At the r2SCAN level, Sc substituting for Y in BaY2S3 (P-3m1) (1 in 8) shows a mean density of states in a window of roughly ±0.4 eV centred on E_F of 0.389 states/eV per atom.
According to HSE06, a neutral vanadium vacancy defect in hafnium vanadium carbide Hf4VC5 (I4/mmm) (50-atom host supercell) has a mean density of states in a window of roughly ±0.4 eV centred on E_F of 0.116 states/eV per atom.
At the mBEEF level, Mg incorporated on the Ag sublattice (site 2 of 4) in Ag4Cu5 intermetallic (P3m1) (doped with 3.57% magnesium) shows a mean density of states in a window of roughly ±0.4 eV centred on E_F of 0.286 states/eV per atom.
At the TASK level, the lithium barium niobium oxide LiBa5Nb4O15 (R-3m) shows a mean density of states in a window of roughly ±0.4 eV centred on E_F of 0.152 states/eV per atom.
According to PBEsol, Al incorporated on the Ge sublattice (next to 2 Ge, 5 Hf and 4 Mo) in hafnium molybdenum germanide Hf5Mo5Ge6 (P321) (1/12 substitution) (remark: doubtful: the average over energy may be far from the value at the Fermi level itself, and can even change the other way) has a mean density of states in a window of roughly ±0.4 eV centred on E_F of 0.664 states/eV per atom.
According to WC, the iron aluminum germanide FeAlGe (P42/mmc) has a mean density of states in a window of roughly ±0.4 eV centred on E_F of 0.677 states/eV per atom.
According to LDA, Y2Co2Ga intermetallic (C2/c) has a mean density of states in a window of roughly ±0.4 eV centred on E_F of 0.899 states/eV per atom and a max. atomic spin moment m_s of 0.002 μ_B.
At the HSE06 level, a neutral In vacancy defect in ScIr2In intermetallic (Fm-3m) (32-atom host supercell) (remark: doubtful: the average over energy may be far from the value at the Fermi level itself, and can even change the other way) shows a mean density of states in a window of roughly ±0.4 eV centred on E_F of 0.219 states/eV per atom.
According to HSE06, a neutral O interstitial defect in Ge2C (I41/amd) (30-atom host supercell) has a mean density of states in a window of roughly ±0.4 eV centred on E_F of 0.042 states/eV per atom.
According to SCAN+rVV10, a neutral Zr vacancy defect (12-fold site) in zirconium oxide Zr4O (Pm-3m) (40-atom host supercell) has a mean density of states in a window of roughly ±0.4 eV centred on E_F of 0.805 states/eV per atom.
According to HSE06, CaAuIn2 intermetallic (Cmcm) has a mean density of states in a window of roughly ±0.4 eV centred on E_F of 0.265 states/eV per atom.
According to HSE06, the strontium uranium cobalt oxide Sr2UCoO6 (Fm-3m) (remark: doubtful) has a mean density of states in a window of roughly ±0.4 eV centred on E_F of 0.348 states/eV per atom and a spin polarization around the Fermi energy of -100 %.